DFT results

formula & case & theory & remark & result \\
\hline
an O vacancy near the interface of SiO2 on the polar faces of 4H-SiC & 3.1 Å into the amorphous SiO2 from interface 1, the Si face, (0001), of 4H-SiC against SiO2, total charge 0, reaction: Si-Si + HF → Si-F + H-Si & HSE06 & one path at one site in one model; not checked against measurements & ΔE_IS vs. neutral site + HF(g) 0.46 eV; transition-state energy relative to the isolated neutral site and gas-phase HF 1.11 eV; energy change from the isolated neutral site and gaseous HF to the final state -1.32 eV \\
bare Pd(111) substrate & ordered monolayer of the phosphonic acid C6H7O3P (R-PO(OH)2 → RPO3H* + ½ H2, R = phenyl) & rev-vdW-DF2 & this kind of calculation missed its lab check; r2SCAN+rVV10's magnetism here may be an artefact; at one density or more, without spin, though the layer may be magnetic & most stable coverage by energy per molecule (among 3.81, 4.36 and 5.09) 3.81 molecules/nm² \\